{"compound": "a-HfO2 (6.7 OH/nm²)", "system": "surface Hf atom (bonded to 6 O, and to O of the adsorbate; 3.0 Å below the adsorbate-free surface's top heavy atom) beside the adsorbed product of the step O-Hf(C5H5)(NMe2)2* + H2O → O-Hf(C5H5)(NMe2)(OH)* + HNMe2 (earlier: HfCp(NMe2)3 binds at O-H and loses NMe2 as HNMe2), areal coverage of 0.84 per square nanometer", "method": "PBEsol ΔSCF on r²SCAN+rVV10 geometries", "remark": "its lab check passed, but had no case like this; one small patch, and a learned potential made the glass; the product may have lower forms; less sure for a transition metal in a compound", "hafnium 4f7/2 core-electron binding energy shift (ΔCEBE) from the same level in the substrate [eV]": 0.45}